Calculated properties

Formula & Space group & System & Method & Remark & Result & lab value \\
\hline
GaAlNP & P3m1 & - & PET-OMat-S (machine-learned potential) & - & compression modulus 98 GPa & - \\
TiBC & P6$_3$/mmc & in the ScBC lattice & r2SCAN meta-GGA & - & density of electronic states g(E) within roughly 0.2 eV on either side of the Fermi level 0.546 states/eV per atom; directionally averaged bare plasma frequency 6.118 eV; free-carrier plasma energy in the ab plane 5.987 eV; intraband plasma energy for polarisation parallel to the c axis 6.371 eV; product of resistivity and electron mean free path, averaged over directions 6.684 10⁻¹⁶ Ω m²; in-plane ρλ product 7.135 10⁻¹⁶ Ω m² & - \\
Sr$_2$BaBN$_3$ & P4/mmm & - & DFT (PBEsol) & - & volume 18.6 Å^3/atom & - \\
MnGaGe & P4/nmm & (100)-plane biaxial strain: -3.6% & PET-OMat-S (machine-learned potential) & - & lowest zone-center optical phonon frequency (negative if imaginary) 72.31 cm-1 & - \\
V$_7$Cr & I4/mmm & (001)-plane biaxial strain: +3% & PET-MAD-S 1.6 (machine-learned potential) & - & volume 13.5 Å^3/atom & - \\
Ti$_4$Bi$_2$Sb$_5$As & Amm2 & (010)-plane biaxial strain: +1.2% & HSE06 hybrid DFT & - & theoretical bandgap 0.00 eV & - \\
Sc$_2$MoAl$_2$Ga & C2/m & +1.8% shear, axes [010] and [100] & DFT (PBEsol) & without LO-TO splitting & maximum zone-center phonon frequency (no LO-TO splitting) 433 cm-1 & - \\
LiNbO3-type ZnSnO$_3$ & - & uniaxial strain ∥ [1$\bar{1}$00]: +4.5% & DD-r2SCANH & - & theoretical min. direct gap 3.850 eV & unstrained ZnSnO3 (R3c): band gap = 3.4 eV \\